Q: What does optB88-vdW//rev-vdW-DF2 give for the reaction TiI4* + H* → TiI3* + HI* on the N/Ti-terminated TiN(100) surface (remark: the same calculation in rev-vdW-DF2 missed its lab check; an adsorbed state has a lower form, perhaps behind a barrier; a lower path, on which other bonds change too, may exist; DFT didn't follow the whole path)?
A: The energy barrier measured from the isolated adsorbed reactants is 0.42 eV.

Task: estimate the rev-vdW-DF2 result for the reaction Rh(hfac)(CO)2* + O* → Rh(hfac)(CO)* + CO2* on Rh(211) (hfac: hexafluoroacetylacetonate) (remark: this method missed its lab check; the saddle is only one stage's, and another may be higher; DFT didn't follow the whole path).
Answer: energy barrier measured from the isolated adsorbed reactants 1.43 eV

Q: What does optB88-vdW//rev-vdW-DF2 give for the surface reaction Mo(CH2CHCH2)4(ads) + H(ads) → Mo(CH2CHCH2)3(ads) + CH3CHCH2(ads) on Mo(110) (remark: the same calculation in rev-vdW-DF2 missed its lab check; a lower path, on which other bonds change too, may exist; only an estimate, as no saddle converged; further bonds break past the saddle)?
A: The energy barrier measured from the isolated adsorbed reactants is 1.55 eV.

Task: estimate the rev-vdW-DF2 result for the surface reaction CH3NC(CH3)NC(ads) + O(ads) → CH2NC(CH3)NC(ads) + OH(ads) on Ru(10-15) (remark: this method missed its lab check).
Answer: energy barrier measured from the isolated adsorbed reactants 1.50 eV

Q: What does optB88-vdW//rev-vdW-DF2 give for the chlorine-transfer step Cp2ScCl* + AlI2* → Cp2Sc* + AlClI2* on Al3Sc(111) with Al/Sc termination (remark: the same calculation in rev-vdW-DF2 missed its lab check)?
A: The energy barrier measured from the isolated adsorbed reactants is 0.36 eV.

Task: estimate the RPBE//rev-vdW-DF2 result for TiCl4* + SiI3* -> TiCl3* + SiClI3* on Si-terminated C54-TiSi2 (111) (remark: further bonds break past the saddle).
Answer: energy barrier measured from the isolated adsorbed reactants 0.90 eV

Task: estimate the optB88-vdW//rev-vdW-DF2 result for the surface reaction CH3CH2OH(ads) + Cl(ads) → CH3CH2O(ads) + HCl(ads) on Cu(111) (remark: the same calculation in rev-vdW-DF2 missed its lab check; a lower minimum lies just before the saddle).
Answer: energy barrier measured from the isolated adsorbed reactants 1.05 eV